DFT results

Task: estimate the RPBE//r2SCAN+rVV10 result for the removal of one surface atom as PtO2(g) on initially bare Pt(111), after adsorbing 15.0 O per nm² (0.80 nm² cell) (remark: not checked against measurements; a rebuilt layer, which a real surface needn't reach; an upper bound).
Answer: lowest removal energy found among the sites, with any ligands supplied by the surface 1.98 eV

Q: What does rev-vdW-DF2 give for O adatom on Mo(110) precovered with 2.7 N(CH$_{3}$)$_{2}$ per nm² (1.12 nm² cell)?
A: The shortest interfacial O–Mo bond, adsorbate O to surface Mo is 2.04 Å.